Calculated properties

Task: estimate the DFT (PBEsol) result for Al3PSb2 in P3m1 (at 1.5 GPa).
Answer: cell length a 4.153 angstrom, c-axis length 10.21 angstrom, ρ 3.868 g/cm3, mean nearest-neighbor separation 2.494 angstrom, shortest Sb–neighbor distance in the first coordination shell 2.589 angstrom and distance from Sb to its farthest first-shell neighbor 2.636 angstrom

Q: What does SevenNet-l3i5 (machine-learned potential) give for HfTaB4 in Pmmm?
A: The lowest optical-branch frequency at the BZ center (negative for an imaginary mode) is 112.0 cm⁻¹.

Q: What does DFT (PBEsol) give for SrCdSi in P6$_3$/mmc (same cell size and shape as SrZnSi)?
A: The lowest optical-branch frequency at the BZ center (negative for an imaginary mode) is 61.55 cm⁻¹.

Q: What does r2SCAN meta-GGA give for Cd5S4Se in R3m (remark: doubtful)?
A: The mean electronic dielectric constant ε$_∞$ is 5.718 and the long-wavelength refractive index n$_∞$ averaged over polarisation directions is 2.391.

Q: What does M06-SX give for TaCo2Al in Fm-3m (-2.25% biaxial strain in the (001) plane)?
A: The calculated VBM–CBM gap is 0.00 eV.

Task: estimate the DD-r²SCANH result for Mg2CdZn3Te6 in P3m1.
Answer: calculated VBM–CBM gap 2.47 eV

Task: estimate the M06 result for InPO4 in Cmmm (+3.6% shear strain between [010] and [100]).
Answer: calculated VBM–CBM gap 3.64 eV
Experimentally, unstrained InPO4 (orthorhombic, Cmcm) has a band gap of 4.5 eV.

Q: What does DFT (PBEsol) give for Al$_2$B in P6$_3$/mmc (remark: doubtful)?
A: The D(E) averaged from about 0.2 eV below to about 0.2 eV above E$_F$ is 0.406 states/eV per atom.